{"compound": "CH2CH2I on O-precovered Ru(0001) (9.8 O/nm²)", "system": "surface cell area 1.02 nm²", "method": "rev-vdW-DF2", "closest C(ads)–Ru(surf) contact [Å]": 2.18, "closest I(ads)–Ru(surf) contact [Å]": 2.69, "longest intra-adsorbate C-H bond length [Å]": 1.10, "C-C bond length of the adsorbed species [Å]": 1.50, "internal C-I bond length of the adsorbate [Å]": 2.20}